With r²SCAN+rVV10, we obtain for the (100) facet of orthorhombic InHg<sub>2</sub>LiS<sub>4</sub> (space group Pmn2<sub>1</sub>, No. 31) a surface energy γ of 0.48 J/m2. Calculations on trigonal Ca<sub>6</sub>SrRb<sub>2</sub> (space group P-3m1, No. 164) with r²SCAN+rVV10 yield a volume per atom of 50.5 Å³ per atom. With r2SCAN meta-GGA, we obtain for a neutral missing N atom (v<sub>N</sub>) in orthorhombic Ti<sub>19</sub>CuN<sub>20</sub> (space group Imma, No. 74) (N-rich conditions) a defect formation enthalpy ΔH<sub>f</sub> of 0.53 eV. Calculations on triclinic GaZn<sub>3</sub>AgS<sub>5</sub> (space group P1, No. 1) with HSE06 hybrid DFT yield an E<sub>f</sub> of -0.83 eV/atom. Calculations on triclinic Co<sub>4</sub>Si (space group P-1, No. 2) with r2SCAN meta-GGA yield an E<sub>f</sub> of -0.12 eV/atom. Calculations on pyrite-type GeN<sub>2</sub> with G0W0 with spin-orbit coupling yield a computed energy band gap of 3.97 eV. With r2SCAN meta-GGA, we obtain for the (120) facet of monoclinic Ru<sub>4</sub>Nd<sub>3</sub>CaO<sub>12</sub> (space group Pm, No. 6) a surface energy γ of 1.54 J/m2. Calculations on the (110) facet of tetragonal ZnCN<sub>2</sub> (space group I-4m2, No. 119) with r2SCAN meta-GGA yield a surface energy γ of 0.71 J/m2. Calculations on Sr2La2As3 (space group R-3m) with r²SCAN+rVV10 yield a mass density of 4.55 g/cc, an E<sub>coh</sub> of 4.56 eV/atom and a total DOS at the Fermi energy of 0.197 per eV per atom. With r2SCAN meta-GGA, we obtain for tetragonal BiYO<sub>3</sub> (space group P4/nmm, No. 129) a mass density of 7.18 g/cc, a decomposition energy (negative if stable) of 57 meV atom⁻¹ and an E<sub>coh</sub> of 5.53 eV/atom. With r²SCAN+U, we obtain for Ni7Al2O10 (space group Pmma) a shear modulus of 109 GPa and a Young's modulus of elasticity of 279 GPa. With r²SCANh, we obtain for rhombohedral Be<sub>24</sub>Zn<sub>7</sub>GeTe<sub>32</sub> (space group R3m, No. 160) a volume per atom of 24.1 Å³ per atom. Calculations on Ba3CaMgSi2N6 (space group Cc) with r2SCAN meta-GGA yield an E<sub>f</sub> of -1.18 eV/atom. Calculations on LiTa3Os4 (space group R-3m) with r2SCAN meta-GGA yield a volume per atom of 15.3 Å³ per atom. Calculations on tetragonal HfC<sub>2</sub>N<sub>4</sub> (space group P4<sub>2</sub>/mnm, No. 136) (compare: mixture) with RPBE yield a RPBE equilibrium volume of 17.82 Å³ per atom and an E<sub>form</sub> (GGA-RPBE) of -0.404 eV/atom. With r2SCAN meta-GGA, we obtain for the (120) surface of AgAlS2 (space group Pna21) a molecular H<sub>2</sub> adsorption energy (DFT, r2SCAN) of -0.08 eV. Calculations on Ca6PtI10 (space group P-1) with r²SCAN+rVV10 yield an E<sub>f</sub> of -1.63 eV/atom. Calculations on cubic HfCs<sub>6</sub>TeF<sub>8</sub> (space group Fm-3m, No. 225) with r²SCAN+rVV10 yield a mass density of 4.97 g/cc, a decomposition energy (negative if stable) of 24 meV atom⁻¹ and an E<sub>coh</sub> of 4.38 eV/atom. With r2SCAN meta-GGA, we obtain for hexagonal ZrYB<sub>4</sub> (space group P6/mmm, No. 191) a bulk modulus B of 202 GPa. With r2SCAN meta-GGA, we obtain for YZr2TaSnC3 (space group P63mc) a volume per atom of 15.6 Å³ per atom. Calculations on cubic Li<sub>3</sub>B<sub>3</sub>Te<sub>2</sub>O<sub>12</sub> (space group Ia-3d, No. 230) with DD-r²SCANH with spin-orbit coupling yield a lowest direct band-to-band transition energy minus band gap in DD-r2SCANH of 0.00 eV. Calculations on monoclinic Sn<sub>2</sub>CuPtLiNa (space group P2<sub>1</sub>/c, No. 14) with r2SCAN meta-GGA yield a bulk modulus B of 58 GPa. Calculations on orthorhombic CuLu<sub>2</sub>LiSe<sub>4</sub> (space group Pmc2<sub>1</sub>, No. 26) with r2SCAN meta-GGA yield an E<sub>f</sub> of -1.60 eV/atom. With the study of doping limits (r²SCAN, against HSE06's band edges), we obtain for triclinic TiZrZn<sub>2</sub>N<sub>4</sub> (space group P1, No. 1) a Fermi-level limit for hole doping, measured upward from the top of the valence band of 1.16 eV, an upper limit of the Fermi level under n-type doping, measured down from the CBM of 0.88 eV and a min(n-type doping limit below CBM, p-type doping limit above VBM) of 0.88 eV. With r2SCAN meta-GGA, we obtain for the (110) facet of orthorhombic Ta<sub>2</sub>MgN<sub>4</sub> (space group Cmcm, No. 63) a surface energy γ of 1.64 J/m2. Calculations on hexagonal In<sub>2</sub>Ti<sub>7</sub>B<sub>12</sub> (space group P-6m2, No. 187) with DFT (PBEsol) yield a shear modulus of 124 GPa and a Young's modulus of elasticity of 310 GPa. With AMSET (r²SCAN's bands fitted to HSE06's, with spin-orbit coupling), we obtain for In8Ga3AlAs12 (space group I-4) (temperature: 300, bands: hse06, carriers: electrons, doping: 19) an AMSET electron drift mobility at T = 300 K of 7517 cm2/V·s, an AMSET electron mobility along the second-best axis at 300 K of 7691 cm2/V·s, a polar optical phonon (POP) fraction of intrinsic electron scattering at 300 K of 96 %, a Fröhlich scattering rate for electrons in the pristine material at 300 K of 4.7 per ps, a μ<sub>n</sub> from AMSET at 300 K and 10¹⁹ electrons/cm³ of 2218 cm2/V·s and an AMSET n-type conductivity at 300 K for n = 10¹⁹ cm⁻³ of 3554 S/cm. Calculations on orthorhombic ZnHg<sub>2</sub>S<sub>3</sub> (space group Cmc2<sub>1</sub>, No. 36) with r2SCAN meta-GGA yield a volume per atom of 23.6 Å³ per atom. Calculations on triclinic Dy<sub>15</sub>AsO<sub>24</sub> (space group P1, No. 1) with r2SCAN meta-GGA yield a volume per atom of 14.9 Å³ per atom. Calculations on orthorhombic Al<sub>2</sub>GaTe<sub>3</sub> (space group Cmc2<sub>1</sub>, No. 36) with r²SCAN+D4 yield an exfoliation energy per unit area of 11.5 meV/Å² and an exfoliation energy excluding the vdW contribution of 2.8 meV/Å². Experiment gives RbCdF3 (perovskite (cubic), Pm-3m) a density of 4.971 g/cm³ (298 K, X-ray). With r2SCAN meta-GGA, we obtain for RbCdF3 (space group I4/mcm) a mass density of 4.94 g/cc, a decomposition energy (negative if stable) of -14 meV atom⁻¹ and an E<sub>coh</sub> of 3.58 eV/atom. With r²SCAN+rVV10, we obtain for orthorhombic ZnSr<sub>2</sub>P<sub>2</sub> (space group Cmc2<sub>1</sub>, No. 36) a shear modulus of 29 GPa and a Young's modulus of elasticity of 74 GPa.